Calculated properties

Ba3F3Se (R-3) by r²SCAN+rVV10 -> electron mass (in the ab plane) 1.4 m_e, electron mass (along c) 0.92 m_e
PtCrTiO6 (P42nm) by r2SCAN -> bulk over shear modulus 2.49, longitudinal sound speed 7.36 km/s, transverse sound speed 3.77 km/s, mean sound speed 4.22 km/s, Debye temperature 578 K, minimum lattice thermal conductivity 1.8 W/(m K)
Cu2La3Zn9 (Immm) by r2SCAN -> permittivity at 633 nm (ε1) -8.9, permittivity at 633 nm (ε2) 20
Au3Bi2Sb2 (C2/m) by r²SCAN+rVV10 -> colour CIELAB (L*) 85, colour CIELAB (a*) 0.00, colour CIELAB (b*) 2, colour CIELAB (C*) 2
PuHI2 (R3m) by r²SCAN+rVV10 -> bulk over shear modulus 1.56, longitudinal sound speed 2.51 km/s, transverse sound speed 1.47 km/s, mean sound speed 1.63 km/s, Debye temperature 160 K, minimum lattice thermal conductivity 0.33 W/(m K)
C9H8N2O2S (P21) by r²SCAN+rVV10 -> nearest neighbours (H–N) 1.01 Å, nearest neighbours (C–H) 1.08 Å, nearest neighbours (C–N) 1.28 Å, nearest neighbours (C–O) 1.36 Å, nearest neighbours (C–S) 1.65 Å
Zn2PtBr8 (C2/m) by r²SCAN+rVV10 shifted to the HSE06 gap -> theoretical onset above band gap 0.11 eV, onset of direct absorption at 10 per μm 2.49 eV, direct absorption at 589 nm 0.00 per μm, efficiency of an ideal solar cell 0.5 μm thick by direct absorption 13.9 %
La2MoN4 (P21/c) by r2SCAN -> elastic constant (C11) 191 GPa, elastic constant (C12) 76.4 GPa, elastic constant (C13) 88.0 GPa, elastic constant (C22) 237 GPa, elastic constant (C23) 77.7 GPa, elastic constant (C33) 192 GPa
AuRb3Sn4 (Pmmn) by r2SCAN -> mean Bader basin volume (Rb) 33.1 Å³, mean Bader basin volume (Au) 34.3 Å³, mean Bader basin volume (Sn) 45.8 Å³
AgAuBa4 (C2/c) by r²SCAN+rVV10 -> mean Bader basin volume (Ba) 48.5 Å³, mean Bader basin volume (Ag) 49.7 Å³, mean Bader basin volume (Au) 49.2 Å³
Ba2PtZn3Ge4 (P-4m2) by r2SCAN -> electrons per atom (filled shells, Ba 5p) 6.0, band centre from the Fermi level (filled shells, Ba 5p) -13.33 eV, electrons per atom (filled shells, Pt 5d) 9.1, band centre from the Fermi level (filled shells, Pt 5d) -3.18 eV, electrons per atom (filled shells, Zn 3d) 10, band centre from the Fermi level (filled shells, Zn 3d) -7.49 eV
Au5GaZn6 (Cmmm) by r2SCAN -> interband ε2 (0.5 eV) 143, interband ε2 (0.75 eV) 74, interband ε2 (1 eV) 41, interband ε2 (1.25 eV) 25, interband ε2 (1.5 eV) 20, interband ε2 (2 eV) 19
AuCuMg3PdY3 (P-6) by r2SCAN -> states at Fermi level with spin-orbit coupling 0.75 per eV per atom
NiPt5 (P4/mmm) by r2SCAN -> log moment slope with log volume 1.69, hydrostatic bulk modulus 256 GPa
C5H10Br2O2 (P21/c) by r²SCAN+rVV10 -> energy above hull 150 meV/atom, cohesive energy 4.07 eV/atom, density 2.23 g/cm³
Br5CuKMn (C2/c) by r²SCAN+U+rVV10 -> mean Bader basin volume (K) 21.8 Å³, mean Bader basin volume (Cu) 14.9 Å³, mean Bader basin volume (Mn) 12.1 Å³, mean Bader basin volume (Br) 36.7 Å³